formula	space group	system	method	remark	result
amorphous InGaZnO4 of low density (5.24 g/cm³)	-	In atom (with a share of the trapped electrons; neighbours O at 2.10, 2.20, 2.25 and 2.63 Å; nearest metal In at 2.83 Å; 4.36 Å from the defect) at interstitial H (charge -1; as a hydroxyl; nearest metals Zn at 2.5 Å, Zn at 2.6 Å, In at 2.8 Å, Ga at 2.9 Å and Zn at 3.1 Å)	LAK ΔSCF on r2SCAN geometries	not checked against measurements; a learned potential made the glass; the structure isn't a minimum in HSE06; metals trap two of the electrons, and in HSE06 such forms are almost never as stable as charge +1; without the cell's charged background, about 0.2 eV higher per unit of positive charge	core-level In 3d binding-energy shift (relative to its element's mean in the defect-free film) -0.02 eV
the gas-phase protolysis Pt(CH3)3Cp + CH3CH2OH → Pt(CH3CH2O)(CH3)2Cp + CH4	-	-	ωB97X-D3(BJ)	-	activation entropy at 298 K and 1 bar (from separated reactants, singlet path) -176.2 J/(mol K); zero-point contribution to the activation enthalpy (from separated reactants, singlet path) -10.5 kJ/mol
bare rutile GeO₂(110)	-	ordered monolayer of the thiol C18H38S (R-SH → RS* + H*, R = octadecyl, H* on a surface anion), 4.2 molecules per square nanometre, with 3 in the computational cell	BEEF-vdW on rev-vdW-DF2 geometries	not checked against measurements; sensitive to the slab's thickness; not every molecule is bonded to the surface; protons moved, so the layer isn't quite the equation's product	reaction energy per molecule (from the uncoated surface and the gas, negative if favourable) -1.97 eV
[In(CN)(H₂O)₅]2+ in water	-	octahedral, singlet, ligand bound by 1 C; ligand, in any protonation state: cyanide	ωB97M-V/SMD//B3LYP-D4 with no outer waters	-	HOMO energy -12.198 eV; LUMO energy (may be a diffuse state) 0.052 eV; continuum solvation energy -1059.3 kJ/mol; dipole moment (about the center of mass) 17.38 D
CH₃CH(CH₂)CH₃* → CH₃C(CH₂)CH₃* + H* over the clean Al-terminated D023-ZrAl₃(110) surface	-	-	harmonic transition-state theory on r2SCAN+rVV10//rev-vdW-DF2	the same calculation in rev-vdW-DF2 missed its lab check on barriers	log10 of the forward rate constant in s⁻¹ (200 °C) 4.0; log10 of the forward rate constant in s⁻¹ (300 °C) 5.5; log10 of the forward rate constant in s⁻¹ (400 °C) 6.6; log10 of the backward rate constant in s⁻¹ (300 °C, per site at unit coverages) 6.7
a-SiO₂ with a surface fluorine concentration of 4.1 at./nm²	-	etch step (*O)SiF3 + ClF3(g) → *OClF2 + SiF4(g) (ClF3 breaking the last Si-O back bond; once the site has reacted with 2 HF), scission of the 1.60 Å bond at the Si with starting bonds Si-F 1.56, 1.57, 1.57 Å and Si-O 1.60 Å, in-plane cell area 1.45 nm²	HSE06-D3(BJ)//r2SCAN+rVV10	r2SCAN+rVV10 missed its lab check on barriers; a lower path may exist; one patch of a glass that a learned potential made; one site of one small amorphous model; the surface is metastable, as it has a lower form	activation barrier (from the adsorbed state) 1.38 eV; transition-state energy (relative to the separated reactants) 1.04 eV; reverse barrier (from the adsorbed products) 0.91 eV
thermal ALD of ZrSi2 on Si-terminated ZrSi2(021) (axes c < a < b) from Zr(N(CH3)2)3Cp, then Si2Cl6, then H2	-	doses: 10 Pa for 2 s then 100 Pa for 10 s then 100 Pa for 10 s, with 5 s purges	a mean-field microkinetic model on r2SCAN+rVV10//rev-vdW-DF2 (worse than guessing on published processes)	this model missed its lab check; the model has no sink for the precursor's carbon, so any that stays limits growth; no growth of ZrSi2, with solid Si3N4 favoured; that may be false, as this functional puts deposition too far uphill	net Si growth per cycle (100 °C) 0.00 atoms/nm²; net Zr growth per cycle (100 °C) 0.00 atoms/nm²; net Si growth per cycle (200 °C) 0.00 atoms/nm²; net Zr growth per cycle (200 °C) 0.00 atoms/nm²; net Si growth per cycle (300 °C) 0.00 atoms/nm²; net Zr growth per cycle (300 °C) 0.00 atoms/nm²
zircon-type hafnium silicate	-	missing Si atom, charge +2, spin 2, about Cs symmetry, nucleus: O with 1 Si at 1.63 Å and 2 Hf at 2.13 to 2.32 Å, 2.2 Å from the atom with the most spin	HSE06	a lower, rearranged state exists; the state is in doubt	isotropic ¹⁷O hyperfine coupling a -20.4 MHz; axial ¹⁷O hyperfine coupling b (A∥ = a + 2b) -4.30 MHz; net spin on the atom (in its Voronoi cell) 0.103 electrons; net s spin on the atom (in its PAW sphere) 0.010 electrons; net p spin on the atom (in its PAW sphere) 0.087 electrons
the reaction SiClF* → SiF* + Cl* on Co/Si-terminated CoSi2(110)	-	-	r2SCAN+rVV10//rev-vdW-DF2	the same calculation in rev-vdW-DF2 missed its lab check	activation barrier from the adsorbed reactant 0.33 eV
GaN(0001), with NH2 on three in four of the top Ga atoms and NH3 on the rest	-	band of the Ga-N stretch of NH2 bonded to Ga (mixed with the torsion of NH2 bonded to Ga; 11 modes per cell), 1.0 nm² cell	r2SCAN+rVV10	not checked against measurements; the slab has an unscreened polarization field	infrared intensity (per cell, field normal to the surface) 98 km/mol
amorphous GaZnO_x (Ga/Zn = 1/5)	-	Zn atom (with a share of the trapped electrons; neighbours O at 1.96, 1.97 and 2.04 Å; nearest metal Zn at 2.51 Å; 1.63 Å from the defect) at an O vacancy (charge 0; the missing O was bonded to 1 Ga and 3 Zn; nearest metals Zn at 1.5 Å, Zn at 1.6 Å, Zn at 1.6 Å, Ga at 2.6 Å and Zn at 3.2 Å)	LAK on r2SCAN geometries	such values missed their lab check; a learned potential made the glass; the sign means little, as η is near 1	quadrupole coupling C_Q of ⁶⁷Zn 14.0 MHz; field-gradient asymmetry η 0.93
gas-phase oxidative addition Rh(EtCp) + CH3OH → RhH(CH3O)(EtCp)	-	-	PBE0-D3(BJ)//ωB97X-D3(BJ)	the same calculation in ωB97M-V missed its lab check on transition metals' reaction enthalpies	reaction enthalpy at 298 K -113.4 kJ/mol
bare Ge(100) in the p(2×2) buckled-dimer reconstruction	-	surface Ge atom (bonded to 3 Ge, and to Cl of the adsorbate; 0.6 Å below the adsorbate-free surface's top heavy atom) beside intact adsorbed AlMe2Cl, surface coverage 0.78 nm⁻²	HSE06 ΔSCF on r2SCAN+rVV10 geometries	its lab check passed, but had no case like this; a 3p hole stands in for the 3d one; at best metastable, as a reacted form is lower	core-level Ge 3d5/2 binding energy (from the vacuum level of the adsorbate-free surface, calibrated to one measured line) 34.24 eV; core-level Ge 3d5/2 binding-energy shift (relative to the substrate's own line) 0.42 eV
c-boron nitride	-	defect pair of a C-for-B substitution and an O-for-N substitution, charge state 0, C_3v symmetry	r2SCAN	-	mean distance from C to 3 N neighbours (for the defect's C, 96-site cell, one k-point) 1.465 Å; mean distance from O to 3 B neighbours (for the defect's O, 96-site cell, one k-point) 1.518 Å; net spin moment 0 μB
polar orthorhombic (Pca21) HfO2 with Sr on 3.12% of the cation sites, compensating vacancies on 1.56% of the O sites and uncompensated vacancies on 1.56% of the O sites	-	stress-free, one quasi-random Hf31SrO62 cell, single domain, axis 1 the long one and 3 along the polarization as counted from fluorite	r2SCAN	not checked against measurements	elastic constant C11 363 GPa; elastic constant C22 382 GPa; elastic constant C33 380 GPa; elastic constant C23 124 GPa; elastic constant C13 108 GPa; elastic constant C12 139 GPa
amorphous InZnO_x (In/Zn = 1/1)	-	O atom (bonded to 3 In and 1 Zn; 2.58 Å from the defect) at an O vacancy (charge +2; the missing O was bonded to 2 In and 2 Zn; nearest metals Zn at 2.1 Å, In at 2.3 Å, Zn at 2.5 Å, In at 3.0 Å and In at 3.6 Å)	r2SCAN	not checked against measurements; a learned potential made the glass; includes a lasting rearrangement of the glass; without the cell's charged background, about 0.2 eV higher per unit of positive charge; with the core hole its sign may differ	initial-state O 1s binding-energy shift (relative to its element's mean in the defect-free film) 0.61 eV; initial-state O 1s binding-energy shift (relative to the same atom without the defect) 0.43 eV
amorphous GaZnO_x (Ga/Zn = 1/1)	-	O atom (bonded to 2 Ga and 1 Zn; 2.67 Å from the defect) at an O vacancy (charge +2; the missing O was bonded to 2 Ga and 1 Zn; nearest metals Zn at 1.5 Å, Ga at 2.1 Å, Ga at 2.9 Å, Zn at 3.1 Å and Ga at 3.3 Å)	r2SCAN	not checked against measurements; a learned potential made the glass; includes a lasting rearrangement of the glass; without the cell's charged background, about 0.2 eV higher per unit of positive charge; with the core hole its sign may differ	initial-state O 1s binding-energy shift (relative to its element's mean in the defect-free film) 0.30 eV; initial-state O 1s binding-energy shift (relative to the same atom without the defect) 0.47 eV
dissociation of adsorbed NH₃ to adsorbed NH₂ and H on Mo(110) with 1.7 preadsorbed acetylacetonate ligands per nm²	-	1.75 nm² cell, acac: acetylacetonate	harmonic transition-state theory on rev-vdW-DF2	this method missed its lab check on clean surfaces' barriers; the search may have missed a lower arrangement of the layer	log10 of the forward rate constant in s⁻¹ (200 °C) 6.3; log10 of the forward rate constant in s⁻¹ (300 °C) 7.4; log10 of the forward rate constant in s⁻¹ (400 °C) 8.1; log10 of the backward rate constant in s⁻¹ (300 °C, per site at unit coverages) -2.0
cubic gallium antimonide	F4̄3m	recoil event initiated on the antimony sublattice, 17.2 eV transferred to an atom coordinated to 4 Ga, single event, 144 atoms per cell, 0 K, initial momentum along [-0.08 -1 -0.75], 33° off the direction to a bonded atom, Sb lying 4.3 Å downrange at a lateral offset of 0.7 Å	r2SCAN molecular dynamics	-	distance of the struck atom from its site (at 75.79 fs) 2.61 Å; distance of the struck atom from its site (at 113.71 fs) 3.01 Å; distance of the struck atom from its site (at 173.84 fs) 3.14 Å; distance of the struck atom from its site (at 256.34 fs) 3.22 Å; distance of the struck atom from its site (at 383.84 fs) 3.21 Å; distance of the struck atom from its site (at 578.84 fs) 2.10 Å
a shorted capacitor of polar (Pca21) ZrO2 (001) between Ti-ended TiN(111) electrodes	-	8 cation planes thick, rock-salt TiN strained to fit the film, abrupt single-domain model, polarization counted from cubic fluorite, with 1/2 O removed and 1/2 F added for each outermost cation at its top interface, polarized toward the top interface	PBEsol with a finer k-mesh on r2SCAN+rVV10 geometries	not checked against measurements; includes any change in the interface's reconstruction	energy change from the stoichiometric interface (relative to O2 and F2 at 0 K, uncorrected) 0.58 eV per O replaced
amorphous In-Zn oxide (In:Zn = 1:2)	-	Zn atom (bonded to 4 O at 1.93 to 2.05 Å), defect-free, quenched sample 4	LAK on r2SCAN geometries	such values missed their lab check; a learned potential made the glass	quadrupole coupling C_Q of ⁶⁷Zn -20.6 MHz
dissociation step *Ir(CH₂CHCH₂)(CO)₃ → *Ir(CO)₃ + *CH₂CHCH₂ on H/Ir(211) with 5.5 H atoms per nm² already on the surface	-	slab cell with a surface area of 1.82 nm²	harmonic transition-state theory on r2SCAN+rVV10//rev-vdW-DF2	the same calculation in rev-vdW-DF2 missed its lab check on clean surfaces' barriers; an adsorbed state may be short-lived; it may split as it lands; the barrier may be far too high, as the path may not begin at the reactant's lowest pose; may be too fast, as any rise to the separated fragments isn't counted	log10 of the forward rate constant in s⁻¹ (200 °C) 8.6; log10 of the forward rate constant in s⁻¹ (300 °C) 9.3; log10 of the forward rate constant in s⁻¹ (400 °C) 9.7
MeOH adsorbed on bare anatase TiO2(001)	-	coverage 0.78 per nm², reacted: split into CH3O (on Ti) and H (on O), 1 O-H bond opened	rev-vdW-DF2//r2SCAN+rVV10	the real surface's reconstruction is left out; the surface is metastable, as it has a lower form; other products may be lower	reactive adsorption energy from the gas (negative if exothermic) -2.11 eV
Hf₀.₇₅Zr₀.₂₅O₂:Si (Pca2₁, Si on 3.12% of cation sites)	-	cell relaxed to zero stress, single Hf₂₃Zr₈SiO₆₄ SQS, all units switched together through Pbcm, oxygen penetrating the cation planes	LDA	the same calculation in r2SCAN+rVV10 missed its lab check; real films switch at far lower fields	intrinsic coercive field from the path's steepest slope (forward) 20.2 MV/cm; intrinsic coercive field from the path's steepest slope (backward) 20.1 MV/cm